Computed values

Crystal, Symmetry, Functional, Result
KNaSrBr4, Imma, r2SCAN + SOC, spin splitting of the valence band 0.00 meV; VB spin-splitting coefficient α 0.00 eV Å; conduction band spin-splitting energy 0.00 meV; conduction-band spin-splitting constant α 0.00 eV Å
RhPdZn2, Fm-3m, r2SCAN meta-GGA, atomic volume 13.5 A^3/atom
tetragonal Sc₅CoRu₄, P4/mmm, r2SCAN meta-GGA, CIELAB lightness L* 70; CIE 1976 a* coordinate -5; colour coordinate b* -1; C*ab 5
monoclinic C₁₆H₄F₈S₄, P2₁/c, r2SCAN+rVV10, atomic volume 12.2 A^3/atom
orthorhombic Cr₆Rh₅Pt, Immm, r2SCAN meta-GGA, net magnetic moment μ 0.00 μB/atom
monoclinic LaAgTe₂, P2₁/c, HSE06 hybrid DFT, calculated lowest direct bandgap 1.95 eV; calculated fundamental gap including spin–orbit effects 1.73 eV; calculated min. direct gap (incl. SOC) 1.73 eV
Ni3RhZn4, Pmmm, r2SCAN meta-GGA, nearest-neighbour bond length d(Ni–Zn) 2.45 angstrom; nearest-neighbour bond length d(Rh–Zn) 2.51 angstrom
rhombohedral Sr₃In₂(SeO₃)₆, R-3c, r2SCAN meta-GGA, hull distance 0.0 meV per atom; cohesive energy (E_coh) 4.31 eV/atom; mass per unit volume 4.43 g cm⁻³
triclinic C₁₄H₂₀N₂S₂, P-1, r2SCAN+rVV10 shifted to the HSE06 gap, photon energy hν at the 1 per micron onset of direct absorption 4.26 eV; calculated absorption threshold measured from the band-gap energy 0.19 eV; photon energy hν at the 10 per micron onset of direct absorption 4.42 eV; coefficient of direct absorption for 589 nm light 0.00 per μm; limiting efficiency of a 0.5-micrometre-thick solar cell based on the direct absorption spectrum 0.0 %
tetragonal Sn₄BiSb₅, I4/mmm, r2SCAN+rVV10, interband ε2 at 0.5 eV 80; interband ε2 at 0.75 eV 65; interband ε2 at 1 eV 81; interband ε2 at 1.25 eV 49; interband ε2 at 1.5 eV 38; interband ε2 at 2 eV 19
tetragonal BiAlTeCl₄, I-4, r2SCAN shifted to the HSE06 gap + SOC, index of refraction at 589 nm for light polarized perpendicular to the c-axis 2.45; c-axis refractive index at 589 nm 2.50
hexagonal La₆PtBi₂, P-62m, r2SCAN+rVV10, free-carrier plasma frequency 1.53 eV; Fermi velocity vF (rms) 2.16 ×10⁵ m/s; ρλ 49.3 ×10⁻¹⁶ Ω m²; minimum plasma frequency 1.32 eV; maximum plasma frequency 1.88 eV; ρλ along the most favorable axis 34.7 ×10⁻¹⁶ Ω m²